First-principles data

InGa2BP4 (R3m)
functional: HISS
theoretical Eg^dir: 1.312 eV

Ba₃Se₂Te (P-3m1)
functional: r2SCAN
theoretical Eg^dir: 2.355 eV

MgTlO₆I (P312), P = 8 GPa
functional: HSE06
theoretical Eg^dir: 2.829 eV

ordered BeSnP₁.₅As₀.₅ (C2)
functional: HSE06
theoretical Eg^dir: 1.599 eV